crystal & case & functional & remark & result \\
\hline
TS(Pt(PF3)3 + CH3CH2I → Pt(C2H5)I(PF3)3, gas-phase oxidative addition) & on the S = 0 spin surface & ωB97X-D3(BJ) & - & absolute frequency of the imaginary mode 380 cm^-1; Hirshfeld fragment charge (first reactant) -0.01 e \\
the transition state of the gas-phase ligand exchange Rh(acac)(cod) + SiCl4 → Rh(cod)Cl + SiCl3OC(CH3)(CHC(CH3)(O)) & singlet path, step 1 of 2; acac: acetylacetonate, cod: 1,5-cyclooctadiene & ωB97X-D3(BJ) & - & absolute frequency of the imaginary mode 141 cm^-1; Hirshfeld fragment charge (first reactant) 0.12 e \\
transition state of the gas-phase oxidative addition TaHCp2 + N2H4 → TaH(NH2)2Cp2 & triplet pathway, step 1 of 2 & ωB97X-D3(BJ) & - & absolute frequency of the imaginary mode 232 cm^-1; Hirshfeld fragment charge (first reactant) -0.28 e; total spin population on the atoms of the first reactant 1.88 \\
transition state for the gas-phase silylation reaction SiH2I2 + Si2Cl6 → SiHI2SiCl3 + SiHCl3 & on the S = 0 spin surface & ωB97X-D3(BJ) & - & absolute frequency of the imaginary mode 207 cm^-1; internuclear distance R(Si–Si) of the extra bond between the two reacting species 2.61 angstrom; Mayer bond order of the additional Si–Si bond between the two reactants 0.37; Hirshfeld fragment charge (first reactant) 0.09 e \\
the transition state of the gas-phase protolysis SnH3Cl + H2 → SnH4 + HCl & singlet path & ωB97X-D3(BJ) & - & absolute frequency of the imaginary mode 1024 cm^-1; length of the additional Sn-H bond between the two reactants 2.11 angstrom; Mayer bond order for the additional inter-reactant Sn-H bond 0.17; Hirshfeld fragment charge (first reactant) -0.04 e \\
transition state for the gas-phase protolysis reaction SiHCl3 + PH3 → PH2SiCl3 + H2 & on the S = 0 spin surface & ωB97X-D3(BJ) & - & absolute frequency of the imaginary mode 1642 cm^-1; length of the additional H-P bond between the two reactants 2.16 angstrom; Mayer bond order for the additional inter-reactant H-P bond 0.14; Hirshfeld fragment charge (first reactant) -0.22 e \\
transition state of the gas-phase reaction HfCpCl3 + cyclo[OSiH2OSiH2OSiH2OSiH2] → Hf(OSiH2OSiH2OSiH2OSiH2(cyclo[CHCHCHCHCH]))Cl3 & singlet path; second reactant: a molecular model of a siloxane ring of four Si; surface modeled: silica & ωB97X-D3(BJ) & another of the model's groups binds in the highest saddle, which may lie too low & absolute frequency of the imaginary mode 143 cm^-1; Mayer bond order for the additional inter-reactant Hf-O bond 0.22; length of the additional C-Si bond between the two reactants 2.74 angstrom; Mayer bond order for the additional inter-reactant C-Si bond 0.20; Hirshfeld fragment charge (first reactant) -0.09 e \\
the transition state of the gas-phase insertion TiBr4 + GeH2 → Ti(GeH2Br)Br3 & singlet path & ωB97X-D3(BJ) & - & absolute frequency of the imaginary mode 118 cm^-1; Hirshfeld fragment charge (first reactant) 0.17 e \\